With rev-vdW-DF2, we obtain for CCHCCHC adsorbed on Rh(111) a shortest interfacial C–Rh bond, adsorbate C to surface Rh of 1.94 Å, a longest C–C bond in the adsorbed species of 1.47 Å and a r(C–H) within the adsorbate of 1.10 Å.